formula; space group; functional; remark; energy of mixing from CoAuIn2 and CuAuIn2 in the Cmmm structure [meV/atom]
Co-Cu-Au-In compound Co₂CuAu₃In₆; P2/m, #10; WC; doubtful: it includes the strain energy of another functional's geometry; -9.903